Simulation summary

Na2MgC2O6 [No. 148], at 7.5 gigapascals / PBEsol / average electronic part of the relative permittivity 2.587 / polarization-averaged long-wavelength refractive index 1.608 / double refraction (n_e − n_o) -0.167; vs measured: Na2MgC2O6 (R-3) at ambient pressure: refractive index = 1.594 (at 589 nm, in the basal plane)
vacancy-ordered double perovskite Rb2ZrCl6 [No. 225] / PBEsol / average electronic part of the relative permittivity 2.826 / polarization-averaged long-wavelength refractive index 1.681 / double refraction (n_e − n_o) 0.000
zinc-blende ZnSe [F-43m], +1% biaxial strain in the (001) plane, other dimensions held / PBE (remark: doubtful) / average electronic part of the relative permittivity 7.590 / polarization-averaged long-wavelength refractive index 2.755; vs measured: unstrained ZnSe (F-43m): electronic permittivity = 5.7, refractive index = 2.4 (at 2500 nm)
wurtzite BeO [No. 186] / LDA / average electronic part of the relative permittivity 3.098 / polarization-averaged long-wavelength refractive index 1.760 / double refraction (n_e − n_o) 0.017; vs measured: electronic permittivity = 2.95 (wurtzite), refractive index = 1.73 (wurtzite, at 589 nm, 293 K), size of the birefringence = 0.015 (bromellite, at 589 nm)
YBiO4 [I41/amd] / PBE (remark: doubtful) / average electronic part of the relative permittivity 5.939 / polarization-averaged long-wavelength refractive index 2.437
Al2ScN3 [P3m1] / revPBE / average electronic part of the relative permittivity 5.427 / polarization-averaged long-wavelength refractive index 2.329 / double refraction (n_e − n_o) -0.016
Sc2F3Br3 [No. 146] / r2SCAN+D3(BJ) / average electronic part of the relative permittivity 3.104 / polarization-averaged long-wavelength refractive index 1.762 / double refraction (n_e − n_o) -0.260
BaCdPF [No. 129], under biaxial strain of +1.5% in the (001) plane / LDA (remark: doubtful) / average electronic part of the relative permittivity 7.817 / polarization-averaged long-wavelength refractive index 2.796